zinc blende AlAs (No. 216), Ni atom occupying an Al lattice site (NiAl), charge-neutral, N↑ − N↓ = 3; hybrid DFT (HSE06); on-site spring constant k_min of nickel in the most compliant direction: 8.2 eV/Å²; on-site force constant of Ni along the intermediate principal axis: 8.2 eV/Å²; largest eigenvalue of the on-site force-constant matrix of Ni: 8.5 eV/Å²
BN (F-43m), Zn on B's site, net spin 2 μB at charge +1 and 1 μB at charge 0; hybrid DFT (HSE06); mass-weighted lattice relaxation ΔQ between the +1 and 0 charge states: 0.50 amu^½ Å; largest atomic displacement between the +1 and 0 charge states: 0.04 Å
ZrB2 (No. 191), oxygen trapped by the zirconium vacancy, O coordinated by 2 B; DFT (r2SCAN); Bader charge on O: -1.64 e; QTAIM atomic basin volume of O: 10.8 Å^3
the intermediate in the aqueous cleavage of the Ge-Si bond of GeH(OH)2-SiH3 (a cluster model of SiGe) by HF with H3O⁺, 3 further explicit waters, etchant at 1 mol/L, its parts already together, associative path; at this point: adduct; ωB97M-V/SMD//B3LYP-D4; Wiberg index of the scissile Ge–Si bond to the leaving group: 0.94; charge of the central Ge in Knizia's intrinsic atomic orbital scheme: 1.05 e; IAO charge on the leaving Si: 0.46 e; WBI of the newly formed Ge–F bond: 0.54
amorphous In-Ga-Zn-O (In:Ga:Zn = 1:3:6), O atom (neighbours Ga at 1.82 Å (which has 4 O), Ga at 1.84 Å (4 O), Zn at 1.97 Å (4 O)), quenched sample no. 6, free of defects; HSE06 ΔSCF on r2SCAN geometries (remark: not checked against measurements; a learned potential made the glass); O 1s core-level shift (CLS) from the mean O binding energy in the pristine film: 0.72 eV
GaF3(01-12) at its fivefold site, top Ga atom (originally bonded to 5 F) carrying 1 THF, 2.01 nm² supercell; r2SCAN+rVV10; net Bader charge on the Ga atom: 2.23 e; Σq_Bader over the ligands: 0.15 e; displacement of the Ga atom away from the surface: 0.29 Å; shortest surface bond of the Ga atom: 1.88 Å; residual coordination number of the Ga atom to the surface: 5
amorphous In-Ga-Zn oxide (In:Ga:Zn = 1:1:2), O atom (neighbours Ga at 1.86 Å (which has 4 O), Zn at 2.00 Å (4 O), Zn at 2.04 Å (5 O), Zn at 2.09 Å (5 O)), defect-free, quenched sample 6, 1 eV broadening, energy scale calibrated to ZnO's measured peak; r2SCAN with half a core hole (remark: such values missed their lab check; a learned potential made the glass); leading-edge position of the O K-edge XAS at σ_abs = 0.25 Mb: 532.53 eV; intensity-weighted mean energy of the O K-edge absorption (528–548 eV): 539.11 eV; E_peak of the O K-edge absorption (single peak): 538.2 eV
zinc blende GaN co-doped with 12.5% Be and 12.5% Ti on the cation sites, fully relaxed Ga36Be6Ti6N48 supercell, one special quasi-random structure; r2SCAN+rVV10; ECN of Ga: 4.0; average bond length lav of Ga: 1.941 Å; ECN of Ti: 4.0; average bond length lav of Ti: 1.918 Å; ECN of Be: 3.9; average bond length lav of Be: 1.809 Å
fluorinated Y2O3(111) surface of the bixbyite phase at a F coverage of 3.1 nm⁻², reaction YI* + F* + SiI4(g) → YI2* + SiFI3(g) at a top Y atom (originally bonded to 3 O and 3 F), 1.94 nm² supercell; rev-vdW-DF2//r2SCAN+rVV10 (remark: not checked against measurements; a state may be metastable); ΔE_uptake of the ligand: -0.15 eV
Ge–Si bond cleavage in GeH2(SiH3)-SiH3 (a cluster model of SiGe) by HF in aqueous solution, with 6 extra water molecules treated explicitly, 1 mol L⁻¹ etchant, direct pathway involving no adduct; r2SCAN-D4/SMD//B3LYP-D4 (remark: this method missed its lab check); ΔGRC relative to isolated reactants (T = 25 °C): 25.9 kJ mol⁻¹; Gibbs free energy of the transition state (Ge–F formation, Ge–Si cleavage and H transfer) relative to the separated reactants at 25 °C: 165.3 kJ mol⁻¹; Gibbs free energy change from the separated reactants to the product complex at 25 °C: 38.8 kJ mol⁻¹
amorphous In-Zn oxide (In:Zn = 1:2), O atom (neighbours Zn at 2.00 Å (which has 4 O), In at 2.09 Å (5 O), In at 2.21 Å (6 O), Zn at 2.33 Å (5 O)), defect-free, quenched sample 1, 1 eV broadening, energy scale calibrated to ZnO's measured peak; r2SCAN with half a core hole (remark: not checked against measurements; a learned potential made the glass); σ_peak (O K-edge absorption, 1st of 4 peaks): 1.18 Mb; maximum cross-section σ_max of O K-edge absorption peak 2 of 4: 0.84 Mb; absolute height of the 3rd of 4 oxygen K-edge absorption peaks: 0.90 Mb; oxygen K-edge X-ray absorption cross section at peak 4 of 4: 0.45 Mb
Si–H oxidation in Si(SiH3)F2–H (Si model cluster) by HO2⁻(aq), 3 more waters included explicitly, 1 mol dm⁻³ etchant, oxidation proceeds stepwise; r2SCAN-D4/SMD//B3LYP-D4 (remark: this method missed its lab check; the change with temperature is unreliable); log10 of the Eyring rate constant per bond (s⁻¹) at 80 °C and 1 M etchant: 3.5
monoclinic ZrO2, complex of a N atom occupying an O lattice site and a Si atom occupying a Zr lattice site (NO–SiZr), charge +2, spin 1/2, on the O site with 3 Zr at a mean 2.09 Å, about C1 symmetry, nucleus: Zr with 7 O at 2.04 to 2.33 Å, 4.4 Å from the atom with the most spin; r2SCAN on HSE06 geometries; ⁹¹Zr nuclear quadrupole coupling constant (NQCC): -33.6 MHz; Voronoi atomic spin population ρ: 0.004 electrons
(OH + H)/Si(100)-(2×1) at one pair per dimer with all OH along the same edge of the row, reaction O-H* + O-AlMe(OiPr)* → (O)2Al(OiPr)* + CH4 (later ligand exchange; following O-H* + AlMe2(OiPr) → O-AlMe(OiPr)* + CH4; the grafted Al is bonded to one O and one OH of the surface), cell area 1.18 nm²; transition-state theory on RPBE//r2SCAN+rVV10 (remark: r2SCAN+rVV10 missed its lab check on barriers); lg(k/s⁻¹) for passage through the transition state at 100 °C: 4.1; lg(k/s⁻¹) for passage through the transition state at 200 °C: 5.9; lg(k/s⁻¹) for passage through the transition state at 300 °C: 7.1; lg(k/s⁻¹) for passage through the transition state at 400 °C: 7.9
(101) surface of α-cristobalite SiO2 with 4.9 Q³ silanols per nm², reaction O-SiH3* + tBuOH → O-SiH2(OtBu)* + H2 (co-reactant's ligand exchange; following O-H* + SiH3(NiPr2) → O-SiH3* + HNiPr2; the grafted Si is bonded to one O of the surface), cell area 1.63 nm²; rev-vdW-DF2//r2SCAN+rVV10 (remark: not checked against measurements); adsorption energy prior to reaction (negative values indicate binding): -0.92 eV; ΔE_rxn (separated reactants → separated products): -1.33 eV; relative energy of the adsorbed product state before desorption (separated reactants = 0): -1.38 eV; ΔE_des (gaseous product): 0.05 eV
orthorhombic antipolar HfO2 (space group No. 61, Pbca) containing magnesium on 6.25% of its cation sites and charge-balancing oxygen vacancies on 3.12% of its O sites, film constrained in plane to the (001) net of the polar phase, biaxially strained by -2%, own lowest-energy orientation, alloy modeled by one Hf30Mg2O62 SQS; r2SCAN+rVV10; ECN of Mg: 5.4; average bond length lav of Mg: 2.103 Å; ECN of Hf: 6.6; average bond length lav of Hf: 2.122 Å; ECN of O: 3.4; average bond length lav of O: 2.121 Å
gaseous GaH(NMe2), name: (dimethylamido)hydridogallium; binary-encounter-Bethe (BEB) theory on G0W0 levels//ωB97X-D3(BJ) (remark: this method missed its lab check); maximum total electron-impact ionization cross section: 12.5 Å²
gas-phase reaction WH2Cp2 + SiCl4 → WHCp2Cl + SiHCl3; transition-state theory with Eckart tunneling on PBE0-D3(BJ)//ωB97X-D3(BJ) (remark: not checked against measurements); log10(k∞/cm³ molecule⁻¹ s⁻¹) at 100 °C: -34.7; log10(k∞/cm³ molecule⁻¹ s⁻¹) at 200 °C: -30.5; log10(k∞/cm³ molecule⁻¹ s⁻¹) at 300 °C: -27.8; log10(k∞/cm³ molecule⁻¹ s⁻¹) at 400 °C: -25.9
TaN (No. 189), Mg_i migration; PBEsol on r2SCAN geometries (remark: not checked against measurements); Em along [001]: 0.73 eV; migration energy for three-dimensional diffusion: 0.95 eV
cubic SrTiO3 (Pm-3m), Gd on Sr's site; DD-RSH-CAM (remark: this method missed its lab check on levels); ZPL position for hole capture by a center of charge 0: 3.94 eV; reorganization energy for hole capture by the q = 0 defect: 0.75 eV; avg. phonon energy (h⁺ capture at q = 0): 94 meV; lower limit on the Huang–Rhys factor for hole capture by a center of charge 0: 8.0; classical activation barrier to radiationless hole capture at a centre of charge 0: 3.38 eV; vertical emission energy for radiative hole capture by the 0 state: 3.19 eV
clean gold (111) surface, ordered monolayer of the carboxylic acid C12H22O2 (R-COOH → RCOO* + ½ H2, R = undec-10-enyl), molecules packed at 3.92 per nm², 2 to a cell; rev-vdW-DF2 (remark: this kind of calculation missed its lab check; such tilts were far too large; without the herringbone reconstruction); avg. tail tilt vs. surface normal: 45.5 °
amorphous Si2N2O surface with NH2, OH and NH densities of 1.7, 3.4 and 3.4 nm⁻², respectively, F atom (in C5HF6O2, which has no bond to the surface; bonded to C; one of 6 alike) of reacted hexafluoroacetylacetone (enol) (split into C5HF6O2 (with no bond to the surface) and H (on N)), coverage 0.85 × 10¹⁴ cm⁻²; HSE06 ΔSCF on r2SCAN+rVV10 geometries (remark: not checked against measurements; one small patch, and a learned potential made the glass; the surface is metastable, as it has a lower form; other products may be lower); core-level F 1s binding-energy shift relative to F bonded to C in gaseous Hhfac, a mean over 6 such atoms: -1.98 eV
O vacancy near the SiO2/strained-Si0.75Ge0.25(001) interface, strain set by Si, 5.7 Å into the amorphous SiO2 from interface 1, total charge 0, reaction: Si-Si + HF → Si-F + H-Si; r2SCAN + transition-state theory with a kT/h prefactor (remark: one path at one site in one model; the reactants have a lower arrangement; not checked against measurements); log10(k_forward [s⁻¹]), ZPE included, at 125 °C: -0.4; log10(k_forward [s⁻¹]), ZPE included, at 400 °C: 5.2
amorphous In-Zn oxide (In:Zn = 2:1), O atom (bonded to 1 In and 3 Zn; 2.95 Å from the defect) at interstitial H (charge +1; as a hydroxyl; nearest metals Zn at 2.4 Å, In at 2.6 Å, In at 2.7 Å, In at 2.7 Å and Zn at 3.0 Å); LAK on r2SCAN geometries (remark: such values missed their lab check; a learned potential made the glass; includes a lasting rearrangement of the glass); C_Q(¹⁷O): -2.09 MHz